r2SCAN+rVV10 predicts that the reaction Ge-Ge + H2S → Ge-SH + H-Ge of one molecule with one Ge-Ge bond in GeSe in the amorphous state (at one 2.5 Å bond picked for a low product and as typical, with the attacked Ge bonded to 3 Se and 1 Ge, and the leaving Ge to 4 Ge at angles of 82°, 107° and 112° to the bond, with the molecule beside it, before it reacts) (remark: a learned potential made the glass) has an attacked-Ge Bader charge of 0.74 e, a Bader charge q(Ge) of the leaving atom of 0.12 e, a net atomic charge of the molecule's S from Bader analysis of 0.00 e and a Bader charge of the transferred hydrogen of -0.01 e.

r2SCAN+rVV10 predicts that the reaction Ge-Se + HBr → Ge-Br + H-Se of one molecule with one Ge-Se bond in GeSe2 in the amorphous state (at the TS of a reactive Ge–Se bond of 2.44 Å, one chosen for a low product, attacked Ge bound to 2 Se, leaving Se bound to 2 Ge, angle 94° to the bond) (remark: a learned potential made the glass; leaves out any barrier to the bond's final parting) has an attacked-Ge Bader charge of 0.75 e, a Bader charge q(Se) of the leaving atom of -0.45 e, a net atomic charge of the molecule's Br from Bader analysis of -0.40 e and a Bader charge of the transferred hydrogen of 0.21 e.